Computed values

Compound; Symmetry; Case; Method; Remark; Result
monoclinic Cs2PuO2Br4; C2/m, #12; -; DFT (PBEsol); -; mean interatomic distance between cesium and its 11 nearest neighbouring atoms 3.726 Å
hexagonal V4C2PS; P-6m2, #187; -; DFT-LDA; -; DOS within ~0.2 eV of E_F 0.561 states/eV per atom
rhombohedral KSmS2(11-20) slab; R-3m, #166; 4.1 Å slab; MACE-MPA-0 (machine-learned potential); -; E_surf 0.51 J m-2
trigonal tantalum disilicide (TaSi2); P3_112, #151; substitutional Au on the Ta site, on 1 of 9 sublattice sites; r2SCAN meta-GGA; -; DOS within ~0.4 eV of E_F 0.285 states/eV per atom
Hf4CoP; P4/mcc; -; MACE-MPA-0 (machine-learned potential); -; average volume per atom 17.9 Å³ per atom
tetragonal NbWGe2Si2; P4mm, #99; neutral Si vacancy (next to 1 Ge, 1 Nb, 4 Si and 4 W), 24-site supercell; r2SCAN meta-GGA; -; DOS within ~0.4 eV of E_F 0.363 states/eV per atom
NiB; Cmcm; -; rMS-RPBEl; -; DOS within ~0.4 eV of E_F 0.298 states/eV per atom
MgIrCuAl; F-43m; Pd substituting for Ir, 1 in 8; SCAN; doubtful; DOS within ~0.4 eV of E_F 0.355 states/eV per atom
rhombohedral YRhAl4Ge2(11-20) slab; R-3m, #166; 8.2 Å slab; HSEsol; -; DOS within ~0.2 eV of E_F 0.286 states/eV per atom
TiBiSe2; P-6m2; (11-20) surface, 7.0 Å film; BEEF-vdW; -; work function φ 4.43 eV
triclinic ordered GaTe0.5Se0.375S0.125; P1, #1; substitutional I on the Se site (site 2 of 3), on 1 of 6 sublattice sites; r2SCAN+D3(BJ); doubtful; ΔE_sub 1.33 eV
trigonal Mg4Zn11FeSe8Te8; P3m1, #156; -; r2SCAN meta-GGA; -; maximum site-projected spin moment 3.401 Bohr magnetons